First-principles data

| formula | symmetry | case | method | result |
|---|---|---|---|---|
| Ag₂SnSbSe₄ | P2/m | -3.6% biaxial strain in (001), no Poisson relaxation | r2SCAN | average nearest-neighbor distance 2.773 Å; d_min(Se–first shell) 2.754 Å; d_max from Se to its first coordination shell 2.839 Å |
| La₂Ni₄InSi₃ | P4̄m2 | -4.5% [100] uniaxial strain, lateral dimensions fixed | r2SCAN | average nearest-neighbor distance 2.491 Å; d_min(La–first shell) 3.054 Å; d_max from La to its first coordination shell 3.528 Å |
| RbKZnTe | F4̄3m | with the lattice vectors of RbKHgTe | PBEsol | average nearest-neighbor distance 3.600 Å; mean distance between the zinc site and the 8 closest atoms 3.600 Å |
| lanthanum yttrium oxide | R3̄ | +1.5% biaxial strain in (112̄0), no Poisson relaxation | HSE06 | average nearest-neighbor distance 2.297 Å; d_min(Y–first shell) 2.274 Å; d_max from Y to its first coordination shell 2.352 Å |